We ran PET-MAD-S 1.6+D3(BJ) (machine-learned potential) on a Sb dopant on an As site (Sb(As)) (site 3 of 5) in In4Ga2PAs5 in Pmm2, No. 25 (1 in 10) and found that its energy of substitution is 0.59 eV.

When In substituting for Zr in ZrS3 in P21/m (1 in 8) is calculated with PET-OMat-S+D3(BJ) (machine-learned potential), the energy of substitution is 5.09 eV.

When S substituting for O (1-fold site) in Bi2TiO5 in Cmc21 (1 in 20) is calculated with SevenNet-0+D3(BJ) (machine-learned potential), the energy of substitution is 2.55 eV.

When a Ti dopant on a Nb site (Ti(Nb)) in CsNbCl6 in R-3m, No. 166 (1 in 4) is calculated with PET-OMat-S (machine-learned potential), the energy of substitution is 0.40 eV.

When a Hg dopant on a Ga site (Hg(Ga)) (site 2 of 2) in VGa3 in I4/mmm, No. 139 (1 in 27) is calculated with DFT (PBEsol), the energy of substitution is 0.95 eV.

When a Ga dopant on a Sb site (Ga(Sb)) in Hf2GeSb in R3m, No. 160 (1 in 13) is calculated with PET-MAD-S 1.6 (machine-learned potential), the energy of substitution is 1.33 eV.

We ran DFT (LDA) on a Sn dopant on a Ge site (Sn(Ge)) in Sc5Ge2Te2 in Cmce, No. 64 (1 in 8) (remark: doubtful: it includes the strain energy of another functional's geometry) and found that its energy of substitution is 0.62 eV.

When a Fe dopant on a Pt site (Fe(Pt)) in CaF2-type PtAl2 (1 in 16) is calculated with DFT (r2SCAN), the energy of substitution is 3.21 eV.

We ran SevenNet-0+D3(BJ) (machine-learned potential) on an O dopant on a F site (O(F)) (site 4 of 6) in MgBi2F12 in P-1, No. 2 (1 in 24) and found that its energy of substitution is 3.22 eV.

When a Ge dopant on an Al site (Ge(Al)) in ordered In0.5Al0.5S in Ima2, No. 46 (1 in 8) is calculated with DFT (LDA) (remark: doubtful: it includes the strain energy of another functional's geometry), the energy of substitution is 3.01 eV.

When a Sb dopant on a Bi site (Sb(Bi)) (6-fold site) in Li4Ba3Bi4 in C2/m, No. 12 (1 in 12) is calculated with vdW-DF3-opt2 (remark: doubtful: it includes the strain energy of another functional's geometry), the energy of substitution is -0.28 eV.

We ran hybrid DFT (HSE06) on Mn substituting for Sc in AlB2-type ScB2 in P6/mmm (1 in 8) (remark: doubtful: it includes the strain energy of another functional's geometry) and found that its energy of substitution is 2.21 eV.

We ran BEEF-vdW on a Ta dopant on a Zr site (Ta(Zr)) in MgZrPtAg in F-43m, No. 216 (1 in 8) (remark: doubtful: it includes the strain energy of another functional's geometry) and found that its energy of substitution is 1.39 eV.

We ran DFT (PBEsol) on P substituting for As (4-fold site) in Ca2MgRh4As3 in P-4m2 (1 in 12) (remark: doubtful: the cell isn't fully relaxed) and found that its energy of substitution is -0.61 eV.

We ran hybrid DFT (HSE06) on As substituting for O in IrO2 in P42/mnm (1 in 16) and found that its energy of substitution is 3.81 eV.

When a Co dopant on a Ti site (Co(Ti)) in MgScTiS4 in Imma, No. 74 (1 in 4) is calculated with hybrid DFT (HSE06), the energy of substitution is 2.59 eV.

When a Mn dopant on a Mg site (Mn(Mg)) in Mg3Pd2AuGa3 in P-62m, No. 189 (1 in 9) is calculated with SevenNet-l3i5 (machine-learned potential), the energy of substitution is 0.99 eV.

When a Pt dopant on a Cu site (Pt(Cu)) (site 3 of 5) in LaCu10In in Pmmm, No. 47 (1 in 20) is calculated with vdW-DF2 (remark: doubtful: it includes the strain energy of another functional's geometry), the energy of substitution is -0.91 eV.

We ran MACE-MPA-0 (machine-learned potential) on a Cl dopant on a Se site (Cl(Se)) in Cd2HgS2Se in Imm2, No. 44 (1 in 5) and found that its energy of substitution is -0.52 eV.

When a Ga dopant on a Si site (Ga(Si)) in wadsleyite (Mg2SiO4) in Imma, No. 74 (1 in 4) is calculated with WC (remark: doubtful: it includes the strain energy of another functional's geometry), the energy of substitution is 4.95 eV.

We ran DFT (r2SCAN) on an As dopant on a Co site (As(Co)) in L10 CoPt in P4/mmm, No. 123 (1 in 16) (remark: doubtful: the cells may be in different spin or electronic states, so their differences needn't come from the stated change) and found that its energy of substitution is 0.31 eV.

When a Sb dopant on an Ag site (Sb(Ag)) in alpha-AgGaO2 in R-3m, No. 166 (1 in 7) is calculated with DFT (r2SCAN), the energy of substitution is 0.51 eV.

We ran AM05 on a Zn dopant on a Mg site (Zn(Mg)) (site 5 of 5) in Mg15Co in P-6m2, No. 187 (1 in 45) (remark: doubtful: it includes the strain energy of another functional's geometry) and found that its energy of substitution is 0.21 eV.

We ran r²SCAN+D3(BJ) on As substituting for S (site 3 of 3) in HfSn3S3Se5 in P3m1 (1 in 9) (remark: doubtful: it includes the strain energy of another functional's geometry) and found that its energy of substitution is 2.04 eV.